First-principles data

wurtzite GaN in P63mc, Fe on Ga's site next to O on N's site, charge +1, spin 5/2, about Cs symmetry by r2SCAN on HSE06 geometries -> total spin-up minus spin-down population of the Fe atoms 4.01 electrons, total spin-up minus spin-down population of the Ga atoms 0.11 electrons, total spin-up minus spin-down population of the N atoms 0.76 electrons, total spin-up minus spin-down population of the O atoms 0.12 electrons